First-principles data

[DFT (r2SCAN)] amorphous In-Ga-Zn-O (In:Ga:Zn = 2:1:1), In atom (bonded to 6 O at 2.14 to 2.24 Å), quenched structure 2, no defects (remark: such values missed their lab check, which had only other elements; a learned potential made the glass): quadrupole coupling C_Q of ¹¹⁵In = 116 MHz, field-gradient asymmetry η = 0.76
[DFT (r2SCAN)] indium gallium oxide (amorphous, 2 In per 1 Ga), In atom (bonded to 6 O; 3.58 Å from the defect) at interstitial H (charge -1; as H on metal; nearest metals In at 1.8 Å, In at 2.2 Å, Ga at 2.3 Å, In at 2.6 Å and Ga at 3.5 Å) (remark: such values missed their lab check, which had only other elements; a learned potential made the glass; usually not the lowest form at this charge): quadrupole coupling C_Q of ¹¹⁵In = 97 MHz, field-gradient asymmetry η = 0.34
[HSE06 on r²SCAN geometries] amorphous In-Ga-Zn-O (In:Ga:Zn = 5:1:6), In atom (with a share of the trapped electrons; neighbours O at 2.04, 2.10 and 2.25 Å; nearest metal Zn at 2.83 Å; 1.65 Å from the defect) at an O vacancy (charge 0; the missing O was bonded to 2 In and 2 Zn; nearest metals In at 1.6 Å, Zn at 1.8 Å, Zn at 2.1 Å, In at 2.3 Å and Ga at 3.7 Å) (remark: such values missed their lab check, which had only other elements; a learned potential made the glass): quadrupole coupling C_Q of ¹¹⁵In = 337 MHz, field-gradient asymmetry η = 0.73
[LAK on r²SCAN geometries] amorphous In-Ga-Zn oxide (In:Ga:Zn = 3:1:2), In atom (bonded to 6 O; 2.64 Å from the defect) at interstitial H (charge -1; as a hydroxyl; nearest metals Zn at 2.3 Å, Zn at 2.5 Å, In at 2.6 Å, In at 2.6 Å and In at 2.9 Å) (remark: such values missed their lab check, which had only other elements; a learned potential made the glass; it may ionize in a larger cell; metals trap two of the electrons, and in HSE06 such forms are almost never as stable as charge +1): quadrupole coupling C_Q of ¹¹⁵In = 132 MHz
[HSE06 on r²SCAN geometries] amorphous InGaZnO4 generated with a cooling rate of 3 K/ps, In atom (bonded to 6 O; 3.47 Å from the defect) at interstitial H (charge -1; as H on metal; nearest metals Zn at 1.6 Å, Zn at 1.7 Å, Ga at 2.7 Å, In at 2.9 Å and In at 3.3 Å) (remark: such values missed their lab check, which had only other elements; a learned potential made the glass; usually not the lowest form at this charge): quadrupole coupling C_Q of ¹¹⁵In = -294 MHz
[LAK on r²SCAN geometries] amorphous In-Ga-Zn-O (In:Ga:Zn = 4:2:3), In atom (bonded to 5 O at 2.08 to 2.24 Å), quenched structure 3, no defects (remark: such values missed their lab check, which had only other elements; a learned potential made the glass): quadrupole coupling C_Q of ¹¹⁵In = 324 MHz
[DFT (r2SCAN)] amorphous In-Ga-Zn oxide (In:Ga:Zn = 5:1:3), In atom (bonded to 5 O at 2.07 to 2.17 Å) (the lower in coupling of 2 such), defect-free, quenched sample 4 (remark: such values missed their lab check, which had only other elements; a learned potential made the glass; the sign means little, as η is near 1): quadrupole coupling C_Q of ¹¹⁵In = 195 MHz, field-gradient asymmetry η = 0.93
[DFT (r2SCAN)] amorphous In-Ga-Zn-O (In:Ga:Zn = 1:2:1), In atom (bonded to 5 O and 1 H; to 6 O without the defect; 2.00 Å from the defect) at an O vacancy holding two H (charge 0; as two H on metals; the missing O was bonded to 3 In; nearest metals In at 2.1 Å, In at 2.1 Å, In at 2.1 Å, Ga at 3.2 Å and Zn at 3.7 Å) (remark: such values missed their lab check, which had only other elements; a learned potential made the glass): quadrupole coupling C_Q of ¹¹⁵In = 182 MHz, field-gradient asymmetry η = 0.51
[LAK on r²SCAN geometries] In2O3 (amorphous), In atom (bonded to 5 O and 1 H; to 6 O without the defect; 2.06 Å from the defect) at an O vacancy holding one H (charge +1; as H on metal; the missing O was bonded to 4 In; nearest metals In at 1.9 Å, In at 2.2 Å, In at 2.3 Å, In at 2.5 Å and In at 3.7 Å) (remark: such values missed their lab check, which had only other elements; a learned potential made the glass): quadrupole coupling C_Q of ¹¹⁵In = 340 MHz
[HSE06 on r²SCAN geometries] amorphous In-Ga-Zn-O (In:Ga:Zn = 2:2:1), In atom (bonded to 5 O at 2.05 to 2.27 Å), quenched structure 6, no defects (remark: such values missed their lab check, which had only other elements; a learned potential made the glass; the sign means little, as η is near 1): quadrupole coupling C_Q of ¹¹⁵In = -164 MHz
[HSE06 on r²SCAN geometries] amorphous In-Ga oxide (In:Ga = 3:1), In atom (bonded to 5 O; 3.82 Å from the defect) at interstitial H (charge -1; as H on metal; nearest metals Ga at 1.7 Å, In at 1.7 Å, Ga at 2.6 Å, In at 2.9 Å and In at 3.4 Å) (remark: such values missed their lab check, which had only other elements; a learned potential made the glass; usually not the lowest form at this charge; includes a lasting rearrangement of the glass): quadrupole coupling C_Q of ¹¹⁵In = 341 MHz
[DFT (r2SCAN)] indium zinc oxide (amorphous, 1 In per 1 Zn), In atom (bonded to 5 O and 1 H; to 5 O without the defect; 2.04 Å from the defect) at interstitial H (charge -1; as H on metal; nearest metals In at 1.8 Å, In at 2.0 Å, In at 2.9 Å, In at 2.9 Å and In at 3.0 Å) (remark: such values missed their lab check, which had only other elements; a learned potential made the glass; usually not the lowest form at this charge): quadrupole coupling C_Q of ¹¹⁵In = 167 MHz, field-gradient asymmetry η = 0.45
[DFT (r2SCAN)] amorphous In-Ga-Zn-O (In:Ga:Zn = 10:1:1), In atom (bonded to 5 O at 2.12 to 2.28 Å), quenched structure 4, no defects (remark: such values missed their lab check, which had only other elements; a learned potential made the glass): quadrupole coupling C_Q of ¹¹⁵In = 96 MHz, field-gradient asymmetry η = 0.68
[HSE06 on r²SCAN geometries] amorphous In-Ga-Zn-O (In:Ga:Zn = 1:3:2), In atom (bonded to 5 O and 1 H; to 6 O without the defect; 2.04 Å from the defect) at an O vacancy holding one H (charge +1; as H on metal; the missing O was bonded to 2 In and 1 Ga; nearest metals Ga at 1.8 Å, In at 2.1 Å, In at 2.2 Å, Ga at 3.1 Å and Ga at 3.2 Å) (remark: such values missed their lab check, which had only other elements; a learned potential made the glass; the sign means little, as η is near 1): quadrupole coupling C_Q of ¹¹⁵In = 132 MHz
[HSE06 on r²SCAN geometries] amorphous In-Zn oxide (In:Zn = 1:3), In atom (bonded to 5 O; 3.13 Å from the defect) at interstitial H (charge +1; as a hydroxyl; nearest metals Zn at 2.4 Å, Zn at 2.5 Å, Zn at 2.6 Å, In at 2.7 Å and Zn at 2.8 Å) (remark: such values missed their lab check, which had only other elements; a learned potential made the glass; includes a lasting rearrangement of the glass): quadrupole coupling C_Q of ¹¹⁵In = 101 MHz
[DFT (r2SCAN)] amorphous In-Ga-Zn-O (In:Ga:Zn = 2:1:2), In atom (bonded to 5 O at 2.12 to 2.25 Å), quenched structure 2, no defects (remark: such values missed their lab check, which had only other elements; a learned potential made the glass): quadrupole coupling C_Q of ¹¹⁵In = -179 MHz, field-gradient asymmetry η = 0.71
[HSE06 on r²SCAN geometries] indium zinc oxide (amorphous, 2 In per 1 Zn), In atom (bonded to 6 O; 3.34 Å from the defect) at an O vacancy (charge 0; the missing O was bonded to 3 In and 1 Zn; nearest metals In at 1.7 Å, Zn at 1.8 Å, In at 2.2 Å, In at 3.0 Å and In at 3.3 Å) (remark: such values missed their lab check, which had only other elements; a learned potential made the glass; it may ionize in a larger cell): quadrupole coupling C_Q of ¹¹⁵In = 88 MHz
[HSE06 on r²SCAN geometries] amorphous In-Ga-Zn oxide (In:Ga:Zn = 1:1:2), In atom (bonded to 5 O at 2.05 to 2.26 Å), defect-free, quenched sample 2 (remark: such values missed their lab check, which had only other elements; a learned potential made the glass): quadrupole coupling C_Q of ¹¹⁵In = 128 MHz
[DFT (r2SCAN)] amorphous In-Ga-Zn-O (In:Ga:Zn = 3:1:1), In atom (bonded to 5 O at 2.05 to 2.28 Å), quenched structure 3, no defects (remark: such values missed their lab check, which had only other elements; a learned potential made the glass; the sign means little, as η is near 1): quadrupole coupling C_Q of ¹¹⁵In = -232 MHz, field-gradient asymmetry η = 0.95
[HSE06 on r²SCAN geometries] amorphous In-Ga-Zn-O (In:Ga:Zn = 4:1:1), In atom (bonded to 5 O; 3.95 Å from the defect) at an O vacancy holding one H (charge +1; as H on metal; the missing O was bonded to 2 In and 1 Ga; nearest metals In at 2.0 Å, In at 2.2 Å, Ga at 2.9 Å, In at 3.3 Å and In at 3.9 Å) (remark: such values missed their lab check, which had only other elements; a learned potential made the glass; includes a lasting rearrangement of the glass): quadrupole coupling C_Q of ¹¹⁵In = -206 MHz